With DFT-r2SCAN, we obtain for InRu4Y5 (P4/mmm) a density of states at the Fermi energy of 0.55 per eV per atom.
Calculations on FeAgSi2O6 (C2/c) with r²SCAN+U yield a C46 of -1.4 GPa.
With DFT-HSE06, we obtain for HfCs2O3 (Cmcm) a calculated min. direct gap of 5.45 eV, a calculated E_g^SOC of 5.41 eV and a calculated SOC-corrected minimum direct gap of 5.45 eV.
With DFT-r2SCAN, we obtain for AgPtLa3 (C2/m) a d_NN(Ag–Ag) of 2.86 angstrom, a shortest La–Pt distance of 2.90 angstrom and a shortest La–Ag distance of 3.10 angstrom.
Calculations on Pb3Se2I2 (C2/m) with DFT-HSE06 yield a calculated min. direct gap of 1.72 eV, a calculated E_g^SOC of 1.08 eV and a calculated SOC-corrected minimum direct gap of 1.10 eV.
Calculations on Pt2MgCa (Pmmm) with DFT-r2SCAN yield an interband ε_2 at 3 eV of 6.7 and an interband ε_2 at 5 eV of 5.3.
With r²SCAN+U, we obtain for PuTlRbCl6 (Cc) an enthalpy of formation of -1.95 eV per atom.
Calculations on Ga3AgCa3Ge2 (P-62m) with DFT-r2SCAN yield an interband ε_2 at 0.5 eV of 6.9, an interband ε_2 at 0.75 eV of 12, an interband ε_2 at 1 eV of 23, an interband ε_2 at 1.25 eV of 45, an interband ε_2 at 1.5 eV of 31 and an interband ε_2 at 2 eV of 35.
With DFT-r2SCAN, we obtain for Au6CuPd (P4/mmm) a bare plasma frequency ω_pl of 7.34 eV, an rms Fermi velocity ⟨v_F²⟩^(1/2) of 10.6 ×10⁵ m/s, a ρ_0 × λ of 10.2 ×10⁻¹⁶ Ω m², a ħω_p,min of 7.32 eV, a maximum plasma frequency of 7.37 eV and a product of bulk resistivity and mean free path (ρ_0λ) along the optimal axis of 10.2 ×10⁻¹⁶ Ω m².
Calculations on Sn2Zn3Pt2 (P63/mmc) with DFT-r2SCAN yield a Pt 5d PDOS at E_F (states/eV/Pt atom) of 0.14, a Zn 3d PDOS at E_F (states/eV/Zn atom) of 0.007, a Sn 5s PDOS at E_F (states/eV/Sn atom) of 0.057 and a Sn 5p PDOS at E_F (states/eV/Sn atom) of 0.32.
Calculations on Cs2Cu2Si8O19 (P21/m) with r²SCAN+U yield a largest local spin moment inside an integration sphere of 0.73 μ_B and an energy of the most stable non-altermagnetic spin configuration with respect to the most stable altermagnetic one of -7.3 meV per magnetic atom.
With DFT-r2SCAN, we obtain for LaBa5Si6 (Pnma) a shear elastic modulus of 22.8 GPa, a Young's modulus E of 56.2 GPa, a Poisson's coefficient ν of 0.23, a mass density of 4.31 g cm⁻³, a bulk modulus of 34.6 GPa and a universal anisotropy index A^U of 0.12.
Calculations on Co2ScSiB (I4mm) with DFT-r2SCAN yield a maximum ρλ over the transport axes of 14.4 ×10⁻¹⁶ Ω m².
Calculations on Fe3MnP2 (Pmc21) with DFT-r2SCAN yield a magnetization of 1.22 T and a spin polarization at the Fermi level of -73 %.
With DFT-r2SCAN, we obtain for AlAu4Mg3Sr2 (P-4m2) a mean atoms-in-molecules (AIM) charge on Sr of 1.42 e, a mean atoms-in-molecules (AIM) charge on Mg of 1.49 e, a mean atoms-in-molecules (AIM) charge on Au of -2.15 e and a mean atoms-in-molecules (AIM) charge on Al of 1.30 e.
Calculations on VMnSi (P-62m) with DFT-r2SCAN yield a total magnetic moment per atom of 0.00 μ_B/atom.
With r²SCAN+rVV10, we obtain for Eu4OI6 (P63mc) a mean atoms-in-molecules (AIM) charge on Eu of 1.49 e, a mean atoms-in-molecules (AIM) charge on O of -1.44 e and a mean atoms-in-molecules (AIM) charge on I of -0.75 e.
With DFT-r2SCAN, we obtain for BiHf (Cmcm) a position of the reflectivity dip of 420 nm and a minimum reflectance of the dip of 46 %.
Calculations on In2RuLa (Cmcm) with DFT-r2SCAN yield an ε_1 at 633 nm of 7.0 and an imaginary permittivity ε″ at 633 nm of 20.
With DFT-r2SCAN, we obtain for CuNiBa2P2 (P-6m2) a shear elastic modulus of 38.1 GPa, a Young's modulus E of 96.6 GPa, a Poisson's coefficient ν of 0.27, a mass density of 5.60 g cm⁻³, a bulk modulus of 68.9 GPa and a universal anisotropy index A^U of 0.02.
With DFT-r2SCAN, we obtain for KAlF4 (P21/m) a c-axis hole effective mass of 3.0 m_0 and a hole effective mass along a* of 37 m_0.
With DFT-r2SCAN, we obtain for Ru5Ti4Mg (P4/mmm) (remark: metallic, and in good metals electrons carry most of the heat) a bulk/shear modulus ratio of 1.96, a longitudinal wave speed c_L of 6.30 km s⁻¹, a speed of sound (transverse waves) of 3.47 km s⁻¹, a Debye velocity of 3.87 km s⁻¹, a characteristic Debye temperature Θ of 472 K and a theoretical minimum κ_L of 1.2 W/mK.
Calculations on leonardsenite (MgAlF5·2H2O) with DFT-r2SCAN yield a 3p orbital population per Al atom (occupied states) of 0.5, a mean energy of the filled aluminum 3p states measured from the valence band edge of -4.21 eV, a 2p orbital population per O atom (occupied states) of 5.1, a mean energy of the filled oxygen 2p states measured from the valence band edge of -2.90 eV, a 1s orbital population per H atom (occupied states) of 0.3 and a mean energy of the filled hydrogen 1s states measured from the valence band edge of -6.03 eV.
Calculations on WNbCaO6 (Pc) with r²SCAN+U yield a total magnetic moment per atom of 0.00 μ_B/atom.